Simulation summary

compound & functional & remark & nearest Ru neighbor distance at the minimum-energy binding site [angstrom] & height above the topmost atom of the clean surface at the most stable adsorption site [angstrom] & q_Bader at the most stable adsorption site [e] & abs(μ_spin) on the adatom (Hirshfeld, lowest site) [μ_B] \\
\hline
single Hf atom adsorbed on Ru(0001) with a monolayer of H in the fcc hollow sites & r²SCAN+rVV10 & the adatom is metastable, as it's lower once it enters or rearranges the surface & 2.47 & 0.96 & 1.33 & 0.00 \\